Computed values

According to HSE06 (partly with r²SCAN force constants) + T-matrix and Boltzmann transport, tin replacing zirconium (Sn_Zr) in m-ZrO2 (defect charge q = 0, n_def = 1 × 10^20 cm^-3, orientation-averaged) (remark: the same calculation in r2SCAN missed its lab check; the host's anharmonic force constants fit less well than usual) has a suppression of the phonon thermal conductivity at room temperature of 8.6 % and an excess thermal resistivity at room temperature of 8.5 m K/kW. According to r²SCAN + T-matrix and Boltzmann transport, Pd on Si's site in 3C-SiC [F-43m] (charge +2, no free-carrier scattering, 1e20 defects/cm³) (remark: this method missed its lab check on dopants that give free carriers; the defect's scattering is probably a little low; may not be converged in the phonon mesh) has a suppression of the phonon thermal conductivity at room temperature of 59 % and an excess thermal resistivity at room temperature of 2.9 m K/kW. According to r²SCAN + T-matrix and Boltzmann transport, hafnium replacing gallium (Hf_Ga) in corundum-type Ga2O3 (defect charge +1, conc. 1E20 cm-3, w/o free-carrier scattering, directional avg.) (remark: this method missed its lab check on dopants that give free carriers; the defect's scattering is probably a little low) has a suppression of the phonon thermal conductivity at room temperature of 16 % and an excess thermal resistivity at room temperature of 11 m K/kW. According to r²SCAN + T-matrix and Boltzmann transport, tantalum replacing germanium (Ta_Ge) in zinc-blende Ge0.5Si0.5 (ordered structure, charge state -1, 2 unpaired electrons, free-carrier scattering neglected, defect concentration 1 × 10²⁰ cm⁻³) (remark: this method missed its lab check on dopants that give free carriers; leaves out scattering by the defect's spin or reorientation; the real, disordered material conducts heat much less well) has a suppression of the phonon thermal conductivity at room temperature of 70 % and an excess thermal resistivity at room temperature of 18 m K/kW.